DFT results

With r2SCAN+D3(BJ), we obtain for CaIn2O4 (I4/mmm) a ρ of 6.111 g cm⁻³, an average distance from each atom to its closest neighbor of 2.129 Å, an a-axis lattice constant of 3.162 Å, a lattice parameter c of 18.14 Å and a mean Ca-site bond distance (CN = 8) of 2.546 Å.
Calculations on SrCa2Cu9 intermetallic (R-3m, #166) with r2SCAN yield a density of states N(E) averaged over approximately EF ± 0.4 eV of 0.421 states/eV per atom.
With LDA, we obtain for Ta5Mo (Cmmm) a density of states N(E) averaged over approximately EF ± 0.2 eV of 1.149 states/eV per atom.
Calculations on W2Pt3 intermetallic (I4/mmm, #139) with PBEsol+SOC (remark: doubtful: it includes the strain energy of another functional's geometry) yield an E_form of -0.24 eV atom⁻¹.
Calculations on ordered LiGaS1.5Te0.5 (C2, #5) with PBEsol yield a calculated direct band gap of 2.489 eV.
With rev-vdW-DF2, we obtain for PbNb2O2F8 (P-1, #2) a cell volume per atom of 18.3 Å3/atom.
Calculations on the palladium cobalt platinum germanide PdCo2PtGe2 (Amm2, #38) (1.5 GPa) with vdW-DF2 yield a calculated band-gap energy of 0.00 eV.
Calculations on TiPd2 intermetallic (I4/mmm, #139) ([100] axis strained by +3%, remaining dimensions unchanged) with HSE06 yield a density of states N(E) averaged over approximately EF ± 0.2 eV of 0.421 states/eV per atom and a ⟨vF⟩ of 4.781 10⁵ m/s.